Calculated properties

When a vanadium-for-tantalum substitution (site 2 of 2) in Ta₂W₃S₈Se₂ in P1, triclinic (1 in 4) is calculated with r²SCAN (remark: doubtful: it includes the strain energy of another functional's geometry), the ΔE_sub is 0.71 eV.
When a germanium-for-silicon substitution (GeSi) in gittinsite (CaZrSi₂O₇) (1 in 6) is calculated with vdW-DF3-opt2 (remark: doubtful: it includes the strain energy of another functional's geometry), the ΔE_sub is 3.75 eV.
When a cadmium-for-aluminum substitution (CdAl) in tau-MnAl in P4/mmm, tetragonal (1 in 16) is calculated with HSE06 (remark: doubtful), the ΔE_sub is 0.62 eV.
When a bromine-for-oxygen substitution (BrO) (site 1 of 5) in CaGe₂O₅ in P1̄, triclinic (1 in 20) is calculated with HSE06 (remark: doubtful: it includes the strain energy of another functional's geometry), the ΔE_sub is 5.86 eV.
We ran LDA on a hydrogen-for-oxygen substitution (HO) in α-Li₂O (1 in 16) (remark: doubtful: it includes the strain energy of another functional's geometry) and found that its ΔE_sub is 7.77 eV.
We ran HSE06 on a tellurium-for-vanadium substitution (Te(V)) in alpha-Zn₃V₂O₈ (1 in 4) (remark: doubtful) and found that its ΔE_sub is 6.86 eV.
When a nickel-for-rhodium substitution (NiRh) in IrRhZnAl in F4̄3m, cubic (1 in 8) is calculated with HSE06 (remark: doubtful), the ΔE_sub is 0.85 eV.
When a selenium-for-bromine substitution (SeBr) in Fr₂LaAgBr₆ in Fm3̄m, cubic (1 in 18) is calculated with r²SCAN+D3(BJ)-ATM, the ΔE_sub is 2.73 eV.
We ran MACE-MPA-0 (machine-learned potential) on Cu substituting for Pt (12-fold site) in Ti5Pt3 in P-4m2 (1 in 12) and found that its ΔE_sub is 1.94 eV.
We ran LDA on an indium-for-silicon substitution (InSi) in Mo₄C₃Si in Pmm2, orthorhombic (1 in 4) (remark: doubtful: it includes the strain energy of another functional's geometry) and found that its ΔE_sub is 4.48 eV.
When a strontium-for-barium substitution (SrBa) in BaYBSe₄ in P2₁/m, monoclinic (1 in 8) is calculated with r²SCAN, the ΔE_sub is 0.44 eV.
We ran PBEsol on Zn substituting for Cu in Ca4Cu in Cc (1 in 6) and found that its ΔE_sub is -0.36 eV.
We ran r²SCAN+rVV10 on an indium-for-zirconium substitution (InZr) in ZrO₂ in Pca2₁, orthorhombic (1 in 8) (remark: doubtful: it includes the strain energy of another functional's geometry) and found that its ΔE_sub is 8.07 eV.
When In substituting for Sn (site 1 of 4) in Au3CuSn4 in P-3m1 (1 in 24) is calculated with HSE06, the ΔE_sub is -0.19 eV.
We ran r²SCAN on Cd substituting for Zn (site 1 of 2) in MgTiRh4Zn2 in P4/mmm (1 in 8) and found that its ΔE_sub is 1.10 eV.
We ran r²SCAN+rVV10 on a copper-for-palladium substitution (CuPd) in CoPdNi₂ in P6̄m2, hexagonal (1 in 9) (remark: doubtful: it includes the strain energy of another functional's geometry) and found that its ΔE_sub is -0.30 eV.
We ran r²SCAN on an yttrium-for-ytterbium substitution (YYb) (site 1 of 3) in Yb₇Au₃ in P6₃mc, hexagonal (1 in 28) (remark: doubtful: two programs disagree under PBEsol) and found that its ΔE_sub is 0.14 eV.
We ran r²SCAN on Al substituting for Ga (site 2 of 7) in InGa7N8 in Pm (1 in 14) and found that its ΔE_sub is -1.89 eV.
When Zn substituting for Cd in CdSnAsSb in R3m (1 in 7) is calculated with HSE06, the ΔE_sub is -0.16 eV.
We ran r²SCAN+D3(BJ)-ATM on a selenium-for-iodine substitution (SeI) in Ac₃O₄I in P4/mmm, tetragonal (1 in 4) and found that its ΔE_sub is 2.33 eV.
We ran HSE06 on Fe substituting for Cu in LaYAgCu in P4mm (1 in 8) (remark: doubtful: it includes the strain energy of another functional's geometry) and found that its ΔE_sub is 2.16 eV.
We ran MACE-MPA-0 (machine-learned potential) on As substituting for Sn (next to 2 Ge, 1 Si and 1 Sn) in Sn3Ge3Si2 in Pm (1 in 12) and found that its ΔE_sub is -0.12 eV.
We ran PBEsol on a tellurium-for-sulfur substitution (TeS) (next to 2 Hf and 1 Zr) in a sheet of HfZrS₂Se₂ (1 in 12) and found that its ΔE_sub is 1.23 eV.
We ran r²SCAN+SOC on a tellurium-for-selenium substitution (TeSe) in Y₄AsP₂Se in P2/m, monoclinic (1 in 4) (remark: doubtful: it includes the strain energy of another functional's geometry) and found that its ΔE_sub is 1.28 eV.
When P substituting for Te (3-fold site) in Mo3Te4 in R-3 (1 in 16) is calculated with WC (remark: doubtful: it includes the strain energy of another functional's geometry), the ΔE_sub is 0.74 eV.
When a selenium-for-carbon substitution (SeC) (site 2 of 2) in Lu₄B₃C₄ in P2/m, monoclinic (1 in 16) is calculated with r²SCAN-L (remark: doubtful: it includes the strain energy of another functional's geometry), the ΔE_sub is 1.32 eV.
We ran MS1 on a gallium-for-germanium substitution (GaGe) in HfGeS in P4/nmm, tetragonal (1 in 8) (remark: doubtful: it includes the strain energy of another functional's geometry) and found that its ΔE_sub is -0.25 eV.
We ran MACE-MPA-0 (machine-learned potential) on a thallium-for-indium substitution (TlIn) (site 1 of 2) in ThIn₂PbTe₄ in P2/m, monoclinic (1 in 8) and found that its ΔE_sub is -0.36 eV.
We ran PET-OMat-S (machine-learned potential) on a cadmium-for-magnesium substitution (CdMg) in MgYZn in P31m, trigonal (1 in 9) and found that its ΔE_sub is -0.33 eV.
When a phosphorus-for-nitrogen substitution (PN) (next to 1 Al and 3 Ga) in InGa₃Al₂N₆ in P31m, trigonal (1 in 18) is calculated with r²SCAN, the ΔE_sub is 2.30 eV.
We ran r²SCAN on Sc substituting for Zr in ZrV2Ga4 in I4/mmm (1 in 4) and found that its ΔE_sub is -0.06 eV.
When an indium-for-gallium substitution (InGa) (11-fold site) in YZnGa₅ in P4/mmm, tetragonal (1 in 20) is calculated with HSE06, the ΔE_sub is 0.18 eV.